DFT results

wurtzite gallium(III) nitride in No. 186, lithium at the gallium position complexed with silicon at the gallium position, charge 0, spin 1/2, about Cs symmetry, nucleus: Ga with 4 N at 1.93 to 1.95 Å, 1.94 Å from the atom with the most spin
functional: r2SCAN on HSE06 geometries
remark: the isotropic part lacks core polarization; in a test radical the isotropic part was over 25% off the all-electron value
⁶⁹Ga isotropic hyperfine coupling: -95.0 MHz
anisotropic part (A∥ − a_iso)/2 of the ⁶⁹Ga hyperfine interaction: -0.77 MHz